DFT results

At the PBEsol level, Sn2Zr3Se8 [C2/m] shows a heat of formation of -1.0 eV/atom.

According to PBEsol, ZnNi₂PdSc₄(10-10) [R-3m] (6.5 Å thick) has a workfunction of 3.5 eV.